Simulation summary

1. cubic cobalt monosilicide (CoSi) in P2_13, randomly located carbon interstitial defects (C_i), 12.0 per 100 lattice sites, begun with parallel moments: r2SCAN on PBEsol geometries (remark: the interstitials may not be on their most stable site; the lattice partly rebuilt itself on relaxing; a cell changed shape, which a film might not allow; not fully relaxed; this functional tends to overestimate metals' moments) average local moment magnitude 0.06 Bohr magnetons, maximum magnitude of the on-site magnetic moment 0.90 Bohr magnetons